DFT results

When BaCa (Pmmn) (at the lattice parameters of BaSr) is calculated with HSE12s, the calculated band gap is 0.00 eV.

We ran hybrid DFT (HSE06) on Ca2C (Fm-3m) and found that its calculated band gap is 0.83 eV.

When TiCoIrSn (I-4m2) is calculated with hybrid DFT (HSE06), the calculated band gap is 0.00 eV.

We ran HSEsol on Rh5Cd (P4/mmm) and found that its calculated band gap is 0.00 eV.

We ran hybrid DFT (HSE06) on AuCuSb2Se4 (I-4) and found that its calculated band gap is 0.74 eV.

When Sr2CdSb2 (Cmc21) is calculated with DD-r2SCANH+SOC, the calculated band gap is 1.29 eV.

When Sn2GeSi (Fmm2) (-0.5% biaxial strain in the (100) plane) is calculated with DFT (LDA), the calculated band gap is 0.00 eV.

We ran hybrid DFT (HSE06) on TaAlB (Cmcm) and found that its calculated band gap is 0.00 eV.

We ran r2SCAN-L on Cu2ZrTe3 (C2/m) (at 2 GPa) and found that its calculated band gap is 0.00 eV.

When ScAlN2 (P3m1) (+2% biaxial strain in the (11-20) plane) is calculated with RS-DDH, the calculated band gap is 4.38 eV.

We ran hybrid DFT (HSE06) on Ti3Rh2Pd (P4/mmm) and found that its calculated band gap is 0.00 eV.

When GaTe (Cm) is calculated with r2SCAN+D3(BJ), the calculated band gap is 0.63 eV. When GaTe (layered, C2/m) is measured, the band gap is 1.8 eV (0 K).

We ran HSEsol on YZrSnC (P-3m1) (at the lattice parameters of ScZrSnC) and found that its calculated band gap is 0.00 eV.

When Pb4STe3 (C2/m) (uniaxial strain ε = -1.5% along [010]) is calculated with hybrid DFT (HSE06), the calculated band gap is 0.98 eV.

We ran HISS on W5Mo (Cmmm) and found that its calculated band gap is 0.00 eV.

When InRhPdZn (F-43m) is calculated with hybrid DFT (HSE06), the calculated band gap is 0.00 eV.

When lead dioxide (I4_1/amd) is calculated with hybrid DFT (HSE06), the calculated band gap is 0.65 eV. In the lab, PbO2 (β, P42/mnm) shows an optical gap of 1.7 eV.

We ran DFT (PBEsol) on CaHfPt2Al (I-4m2) and found that its calculated band gap is 0.00 eV.

When BaSr2CaTe4 (P2/m) is calculated with DD-r2SCANH, the calculated band gap is 2.93 eV.

When CdBe3S2Te2 (Pm) is calculated with B1WC, the calculated band gap is 2.33 eV.

We ran MS2 on BePb2SSe2 (P-3m1) and found that its calculated band gap is 0.00 eV.

When Nb3Ru (Fm-3m) (at 10 GPa) is calculated with HISS, the calculated band gap is 0.00 eV.

When Bi3SbO2Te4 (Cm) is calculated with evGW@r2SCAN, the calculated band gap is 1.10 eV.

When ScBS3 (C2/m) is calculated with r2SCAN+D3(BJ)-ATM+SOC, the calculated band gap is 1.30 eV.